CdSn2S2Br2 in C2/m, #12 by r2SCAN+rVV10 => formation energy per atom -0.7 eV atom⁻¹
MnTa2NbS8 in Pmm2 by r2SCAN+rVV10 => formation energy per atom -1.1 eV atom⁻¹